DFT results

rock-salt europium(II) oxide, neutral O vacancy (V_{O}), 32-atom simulation cell, O-rich chemical potentials
functional: MACE-MPA-0 (machine-learned potential)
defect formation enthalpy ΔH_f: 6.31 eV